We ran r2SCAN+rVV10 on an isolated Ru adatom at the A step of stepped Zn(0001) (square microfacet) (remark: this method missed its lab check on barriers; the adatom is metastable, as it's lower once it enters or rearranges the surface; the adatom is partly embedded, or the surface buckles under it; probably depends on the cell's size) and found that its activation energy for adatom hopping along the foot of the step is 0.566 eV.

When a free-standing Hf0.5Zr0.5O2 slab (parent phase: polar orthorhombic Pca21, orientation: (001), cation layers: 6) (polar axis c, Hf and Zr in alternate planes, 1×2 cell, with 2 × (OH⁻ added on the positive face and H⁺ added on the negative face), doped with 1 Ce for Hf per 53 Å² cell, dopants in the outermost cation layer at the polarization's negative face) is calculated with r2SCAN+rVV10 (remark: not checked against measurements), the solution energy per cerium atom from fluorite CeO2, releasing monoclinic HfO2 is -0.488 eV per Ce.

We ran LAK with a full core hole on r2SCAN geometries on an O atom (neighbours Ga at 1.84 Å (which has 4 O), Zn at 2.01 Å (4 O), Zn at 2.04 Å (4 O), Ga at 2.22 Å (5 O)) in a-GaZnO (Ga:Zn = 1:1) (defect-free, quenched sample 7, 1 eV broadening, energy scale calibrated to ZnO's measured peak) (remark: such values missed their lab check; a learned potential made the glass) and found that its O K-edge absorption onset at a cross section of 0.25 Mb is 532.18 eV, its O K-edge XAS centroid (528–548 eV) is 538.49 eV, its O K-edge XANES peak energy (peak 1 of 2) is 534.7 eV and its position of the 2nd of 2 oxygen K-edge absorption peaks is 543.5 eV.

When substitutional Mn on the Ge site at the 90° Shockley partial dislocation in cubic Ge (Fd-3m) (Burgers vector 1/6⟨112⟩, line along ⟨110⟩, glide plane (111), core structure: glide set, with the double-period reconstruction, one defect per 16.1 Å of line) is calculated with HSE06 on r2SCAN geometries (remark: the same calculation in r2SCAN missed its lab check in Si; an electronic state is unsure), the dislocation binding energy with the Fermi level at the middle of the band gap, positive if attractive, defect charge -2 in the bulk and -1 at the dislocation core is 1.03 eV and the binding energy to the dislocation in charge state -1 (positive = attractive) is 1.09 eV.

When Ta on Al's site in PtAl2 (Fm-3m) (rich limits set by the pure elements or spontaneous vacancies, ignoring other compounds) is calculated with r²SCAN (remark: not checked against measurements), the solution energy of Ta under Pt-rich conditions, relative to bulk Ta is 0.00 eV and the solution energy of Ta under Al-rich conditions, relative to bulk Ta is 1.45 eV.

When Ta on Hf's site next to interstitial H in monoclinic HfO2 (P21/c) (net spin 1 μB at charge +1 and 0 μB at charge 0, in a metastable form at charge +1) is calculated with HISS (remark: one charge is never the lowest (negative U); a lower electronic state was found; one vibration describes it poorly; such values missed their lab check), the S (q = +1, from the q = 0 geometry) is 29, the effective harmonic phonon energy of the q = +1 potential energy curve in the +1/0 configuration coordinate diagram is 89 meV, the S (q = 0, from the q = +1 geometry) is 46 and the effective harmonic phonon energy of the q = 0 potential energy curve in the +1/0 configuration coordinate diagram is 73 meV.

When an O atom (bonded to 1 In, 1 Ga and 1 Zn; 2.86 Å from the defect) at an O vacancy holding one H (charge +1; as H on metal; the missing O was bonded to 1 In, 1 Ga and 2 Zn; nearest metals Zn at 1.9 Å, Zn at 2.0 Å, Ga at 2.1 Å, In at 2.4 Å and In at 3.3 Å) in amorphous indium gallium zinc oxide with an atomic ratio of In:Ga:Zn = 2:3:1 is calculated with r²SCAN (remark: such values missed their lab check; a learned potential made the glass), the ¹⁷O NMR quadrupolar coupling parameter C_Q is 4.50 MHz and the EFG asymmetry parameter η is 0.34.

We ran r2SCAN+rVV10 on the removal of one surface atom as NH3(g) on AlN(10-10) (one OH per top Al, one H per top N) after HCl adsorption of 8.6 nm⁻² (0.93 nm² cell) (remark: not checked against measurements; a rebuilt layer, which a real surface needn't reach; an upper bound; the starting surface has a lower form) and found that its energy required for removal at the least strongly held site found, any ligands being taken from the surface is 1.78 eV.

We ran LAK on r2SCAN geometries on a Zn atom (bonded to 4 O; 3.36 Å from the defect) at interstitial H (charge -1; as a hydroxyl; nearest metals Zn at 2.4 Å, Ga at 2.4 Å, In at 2.7 Å, Zn at 2.8 Å and Zn at 2.8 Å) in amorphous indium gallium zinc oxide with an atomic ratio of In:Ga:Zn = 1:3:2 (remark: such values missed their lab check; a learned potential made the glass; metals trap two of the electrons, and in HSE06 such forms are almost never as stable as charge +1) and found that its electric quadrupole interaction constant C_Q(⁶⁷Zn) is 16.8 MHz.

When the gas-phase oxidative addition Ni(PF3)3 + CH4 → NiH(CH3)(PF3)3 is calculated with ωB97X-D3(BJ), the q(Ni) (Hirshfeld, reactant 1) is -0.19 e, the R_C–H (reacting bond in reactant 2) is 1.10 Å, the Mayer bond index for the C-H bond that reacts in the second reactant is 1.00 and the Hirshfeld charge on C in the second reactant is -0.17 e.

We ran r²SCAN on interstitial H near the a-Y2O3/a-SiO2 interface (1.3 Å into the amorphous SiO2 from interface 1, bonded to 1 O at charge +1, bonded to 1 Si at charge -1, Fermi level at the VBM of amorphous Y2O3, against H2 molecules) (remark: one site in one model; includes a wider rearrangement of the stack; not converged with the cell's size; not checked against measurements) and found that its ΔEf, charge state -1 is 2.46 eV.

We ran rev-vdW-DF2 on the Al(CH3)3* → Al(CH3)2* + CH3* step on acac-precovered Ru(0001) (2.5 acac nm⁻²) (1.59 nm² cell, acac: acetylacetonate) (remark: this method missed its lab check on clean surfaces' barriers; the barrier may be too low, as DFT didn't follow the whole path; any barrier to entering the layer is left out; the saddle is mainly another motion than the bond's breaking) and found that its transition-state energy relative to the gas-phase reactant is -0.74 eV.

We ran rev-vdW-DF2 on Al(CH3)2 adsorbed on Al-terminated θ-CuAl2(001) precovered with 2.2 Me-amd per nm² (1.83 nm² cell, Me-amd: N,N'-dimethylacetamidinate) (remark: this method missed its lab check on clean surfaces; the layer has a lower arrangement that the search missed) and found that its E_f [reference phases: Al(s), CH4(g), H2(g)] is 0.53 eV.

When the etch step *WO2Cl + *Cl → WO2Cl2(g) (the W is an adatom, and takes Cl from the terrace) on W(110) with 0.9×10¹⁴ Cl/cm² on its terrace (1.13 nm² cell) is calculated with RPBE//r2SCAN+rVV10 (remark: not checked against measurements; a higher saddle may lie on the way), the reaction barrier is 1.09 eV.

When a surface Ir atom (bonded to 9 Ir, and to Cl of the adsorbate; 1.2 Å below the adsorbate-free surface's top heavy atom; one of 3 alike) beside reacted WOCl4 (split into Cl3OW (on Ir and O) and Cl (on Ir)) on Ir(111)-(2×2)-O (θ = 1/4, fcc sites) (coverage 0.98 per nm²) is calculated with PBEsol ΔSCF on r2SCAN+rVV10 geometries (remark: its lab check passed, but had no case like this; other products may be lower), the EB(Ir 4f7/2) (EF = 0, calibrated to one experimental line) is 60.58 eV and the Ir 4f7/2 BE shift from the substrate signal is -0.23 eV.

When the reaction Ni(tmeda)Cl2* + Al* → Ni(tmeda)Cl* + AlCl* on Al-terminated Ni2Al3(10-11) (tmeda: tetramethylethylenediamine) is calculated with RPBE//rev-vdW-DF2 (remark: this method puts whole depositions too far uphill), the ΔrE for separately adsorbed species is -0.71 eV.